When the band of the O-H stretch of weakly hydrogen-bonded OH bonded to Si (one mode per cell) at the reacting site after the step Ga-O-H* + HfCl4 → Ga-O-HfCl3* + HCl (earlier: GaMe3 binds at O-H and loses Me as CH4, then H2O replaces the grafted group's Me with OH, releasing CH4 (twice)) on α-cristobalite SiO2(101) with 4.9 single silanols per nm² (1.6 nm² cell) is calculated with PBEsol (remark: not checked against measurements; another conformer than in r2SCAN+rVV10; the product may have lower forms; rough, from few k-points), the infrared band strength per cell, summed over the two in-plane axes is 680 km/mol.